According to rev-vdW-DF2, Al(C2H5)Cp adsorbed on Al-terminated Ni2Al3(10-11) (remark: an adsorbate's ring lies on the surface, and has nearly left its metal) has a shortest bond from adsorbate Al to surface Al of 2.55 Å, a shortest bond from adsorbate C to surface Al of 2.09 Å, a longest Al-C bond length within the adsorbate of 2.38 Å and a longest C-C bond length within the adsorbate of 1.56 Å.
According to rev-vdW-DF2, AlH2(CH2CHCH2) adsorbed on Al-terminated NiAl(100) (remark: some starts fell apart, so it may be short-lived) has a shortest bond from adsorbate Al to surface Al of 2.62 Å, a shortest bond from adsorbate C to surface Al of 2.04 Å, a shortest bond from adsorbate H to surface Al of 1.70 Å, a longest Al-C bond length within the adsorbate of 2.52 Å, a longest C-C bond length within the adsorbate of 1.55 Å and a longest Al-H bond length within the adsorbate of 1.83 Å.
At the rev-vdW-DF2 level, atomic Al adsorbed on Al/Rh-terminated RhAl(110) precovered with 5.9 Al(CH3) per nm² (A = 1.01 nm²) shows a shortest bond from adsorbate Al to surface Al of 2.58 Å and a shortest bond from adsorbate Al to surface Rh of 2.61 Å.
At the rev-vdW-DF2 level, AlCl3 adsorbed on Al-terminated θ-CuAl2(001) precovered with 2.2 dmap per nm² (1.83 nm² cell, dmap: 1-dimethylamino-2-propoxide) (remark: the surface itself rearranges; the layer rearranges into a higher form than its reference, and a lower one may exist) shows a shortest bond from adsorbate Al to surface Al of 2.57 Å, a shortest bond from adsorbate Cl to surface Al of 2.53 Å and a longest Al-Cl bond length within the adsorbate of 2.31 Å.